| compound | symmetry | system | functional | remark | ¹¹⁵In isotropic hyperfine constant [MHz] | axial component of the ¹¹⁵In hyperfine tensor, (A∥ − a_iso)/2 [MHz] |
|---|---|---|---|---|---|---|
| IGZO | P2/m, monoclinic | pair made of a Ga antisite on the Zn site and a Zn antisite on the Ga site (Ga(Zn)–Zn(Ga)), Ga and Zn ordered in rows, charge +1, spin 1/2, about C1 symmetry, nucleus: In with 6 O at 2.15 to 2.21 Å, 4.68 Å from the atom with the most spin | HSE06 hybrid DFT | the isotropic part lacks core polarization | -13.1 | 0.41 |
| bixbyite indium oxide | - | pair made of substitutional N on the O site and substitutional N on the O site (N(O)–N(O)), charge +3, spin 1/2, about C1 symmetry, nucleus: In with 5 O at 2.09 to 2.20 Å and 1 N at 2.45 Å, 2.45 Å from the atom with the most spin | HSE06 hybrid DFT | the isotropic part lacks core polarization | 82.9 | 17.0 |